At the N12 level, a neutral Pd vacancy (site 1 of 5) in Y3VPd12 (P4/mmm) (32-atom cell) shows a density of states N(E) averaged over approximately EF ± 0.4 eV of 0.538 states/eV per atom. According to r2SCAN, neutral antisite Nb on the Zr sublattice (NbZr) in N3 Nb1 Ti1 Zr1 (I4mm, No. 107) (supercell size: 30 atoms) has a density of states N(E) averaged over approximately EF ± 0.4 eV of 0.394 states/eV per atom. According to N12, an O-for-C substitution (OC) in C1 Si7 Sn2 (R3m, No. 160) (1 of 4 replaced) has a density of states N(E) averaged over approximately EF ± 0.4 eV of 0.111 states/eV per atom. At the r2SCAN level, a Ru-for-Rh substitution (RuRh) (4-fold site) in La2 P4 Pt1 Rh3 (C222, No. 21) (1 of 9 replaced) shows a density of states N(E) averaged over approximately EF ± 0.4 eV of 0.436 states/eV per atom. At the HISS level, a neutral missing Al atom (VAl) (site 2 of 2) in Ag2 Al1 (P-62m, No. 189) (supercell size: 27 atoms) (remark: doubtful) shows a density of states N(E) averaged over approximately EF ± 0.4 eV of 0.174 states/eV per atom. According to r2SCAN, a neutral Sb vacancy in UAsSb (P4/nmm) (24-atom cell) has a density of states N(E) averaged over approximately EF ± 0.4 eV of 0.727 states/eV per atom and a largest atomic spin magnetic moment of 2.144 Bohr magnetons. At the HSE12s level, an Au-for-Mg substitution (AuMg) (site 2 of 3) in Cu2 La1 Mg6 (P4/mmm, No. 123) (1 of 24 replaced) shows a density of states N(E) averaged over approximately EF ± 0.4 eV of 0.468 states/eV per atom. According to r2SCAN, neutral antisite Ge on the Ni sublattice (GeNi) in Ge2 Ni1 Sr1 (R-3m, No. 166) (supercell size: 32 atoms) has a density of states N(E) averaged over approximately EF ± 0.4 eV of 0.302 states/eV per atom. According to r²SCAN+D3(BJ)-ATM, a neutral missing S atom (VS) (6-fold site) in P2 S4 Zr5 (R-3m, No. 166) (supercell size: 33 atoms) has a density of states N(E) averaged over approximately EF ± 0.4 eV of 0.437 states/eV per atom. At the r²SCAN+SOC level, Zr substituting for Ca in Ca2AuZn4Si3 (P-4m2) (1 in 8) shows a density of states N(E) averaged over approximately EF ± 0.4 eV of 0.242 states/eV per atom. At the BEEF-vdW level, a neutral missing Al atom (VAl) (12-fold site) in Al3 Co1 (Cmcm, No. 63) (supercell size: 24 atoms) shows a density of states N(E) averaged over approximately EF ± 0.4 eV of 0.423 states/eV per atom, a spin polarisation of the electronic states near the Fermi level of -1.65 %, a total magnetic moment per cell of 0.296 Bohr magnetons and a largest atomic spin magnetic moment of 0.203 Bohr magnetons. According to r2SCAN, a neutral missing Pd atom (VPd) in Au1 Cs2 O4 Pd1 (Amm2, No. 38) (supercell size: 32 atoms) has a density of states N(E) averaged over approximately EF ± 0.4 eV of 0.670 states/eV per atom. According to vdW-DF2, Ti substituting for W in HfTaW2Si2 (Fmm2) (12.5% Ti) has a density of states N(E) averaged over approximately EF ± 0.4 eV of 0.668 states/eV per atom. According to HSE06, a Ge-for-Si substitution (GeSi) (next to 4 Mo, 1 Si and 4 Ti) in Mo3 Si4 Ti2 (P21/c, No. 14) (1 of 16 replaced) has a density of states N(E) averaged over approximately EF ± 0.4 eV of 0.495 states/eV per atom. At the MS-B86bl level, an In-for-Mg substitution (InMg) (site 2 of 2) in Mg2 Pt1 Sr1 (R3m, No. 160) (x_In = 12.5%) shows a density of states N(E) averaged over approximately EF ± 0.4 eV of 0.523 states/eV per atom. At the LDA level, Ba2 Nb5 O9 (P4/mmm, No. 123) shows a density of states N(E) averaged over approximately EF ± 0.4 eV of 0.203 states/eV per atom. At the r²SCAN-L level, B2 Co1 La1 Ru1 (I-4m2, No. 119) shows a density of states N(E) averaged over approximately EF ± 0.4 eV of 0.465 states/eV per atom. According to PBEsol, a Cd-for-Ag substitution (CdAg) in Ag1 Sn5 (Fmmm, No. 69) (1 of 4 replaced) has a density of states N(E) averaged over approximately EF ± 0.4 eV of 0.470 states/eV per atom. At the HISS level, Zn substituting for Al in Pt2CuAl (P4/mmm) (1 in 8) shows a density of states N(E) averaged over approximately EF ± 0.4 eV of 0.173 states/eV per atom. According to r2SCAN, Ge substituting for C (site 1 of 3) in Nb6C3N (R3) (1 in 12) has a density of states N(E) averaged over approximately EF ± 0.4 eV of 0.416 states/eV per atom. At the rVV10 level, NbW3S2Se6 (Imm2) shows a density of states N(E) averaged over approximately EF ± 0.4 eV of 0.378 states/eV per atom. According to r2SCAN, La1 P1 S2 Y2 (P1, No. 1) has a density of states N(E) averaged over approximately EF ± 0.4 eV of 0.383 states/eV per atom and a mixing enthalpy with respect to C2/m Y3PS2 and C2/m La3PS2 of 19.63 meV/atom. According to r²SCAN+rVV10, Cu1 La1 Ni4 (P-6m2, No. 187) has a density of states N(E) averaged over approximately EF ± 0.4 eV of 0.770 states/eV per atom, a spin polarisation of the electronic states near the Fermi level of -43.18 % and a largest atomic spin magnetic moment of 0.337 Bohr magnetons. According to HISS, a neutral B vacancy in BaCo2B2 (I4/mmm) (25-atom cell) has a density of states N(E) averaged over approximately EF ± 0.4 eV of 0.340 states/eV per atom.